Calculated properties

[r2SCAN] TiFe6Ga6 in No. 191: magnetic moment per atom = 1.0 Bohr magnetons per atom
[r2SCAN] Li4WO5 in No. 79: magnetic moment per atom = 0.0 Bohr magnetons per atom
[r2SCAN+rVV10] Rb2AgTaTe4 in No. 70: magnetic moment per atom = 0.0 Bohr magnetons per atom
[r2SCAN] Pd5Cu3 in No. 229: magnetic moment per atom = 0.0 Bohr magnetons per atom
[r2SCAN] CeFe6Pd9 in No. 166: magnetic moment per atom = 1.3 Bohr magnetons per atom
[PBE] Re2MnB3 in No. 63: magnetic moment per atom = 0.0 Bohr magnetons per atom
[r2SCAN+rVV10] ThI3Cl in No. 2: magnetic moment per atom = 0.0 Bohr magnetons per atom
[HSE06] CsBF4 in No. 129: magnetic moment per atom = 0.0 Bohr magnetons per atom
[r2SCAN+rVV10] Fr3SnBr5 in Pnma: magnetic moment per atom = 0.0 Bohr magnetons per atom
[r2SCAN+rVV10] ordered Cs2CdI1.5Br2.5 in No. 1: magnetic moment per atom = 0.0 Bohr magnetons per atom
[HSEsol] α-HfNBr: magnetic moment per atom = 0.0 Bohr magnetons per atom
[PBE] KErTe2 in No. 166 (remark: 4f moments left out): magnetic moment per atom = 0.0 Bohr magnetons per atom